Calculated properties

Formula, Space group, System, Method, Result
Ga8Te3S5, P1, "P substituting for S (site 4 of 5), 1 in 10", rVV10, lattice parameter a 3.848 Å; length of lattice vector b 6.649 Å; lattice parameter c 16.54 Å; average nearest-neighbor distance at the 3-coordinate dopant site 2.385 Å; per-atom volume change ΔV/V_0 -1.053 %
trigonal ZrHfSbAs, P-3m1, "silicon at the arsenic position (next to 6 Zr), on 1 of 8 sublattice sites", r²SCAN, lattice parameter a 3.914 Å; lattice parameter c 13.27 Å; average nearest-neighbor distance at the 6-coordinate dopant site 2.639 Å; per-atom volume change ΔV/V_0 -0.096 %
orthorhombic ordered Ge0.9375Si0.0625, Fmm2, "aluminum at the germanium position (site 4 of 5), on 1 of 30 sublattice sites", r²SCAN, lattice parameter a 8.001 Å; length of lattice vector b 7.988 Å; lattice parameter c 22.71 Å; average nearest-neighbor distance at the 4-coordinate dopant site 2.457 Å; per-atom volume change ΔV/V_0 0.238 %
rhombohedral Y3MgSr3S8, R-3m, -, r²SCAN, lattice parameter a 7.957 Å; lattice parameter c 20.43 Å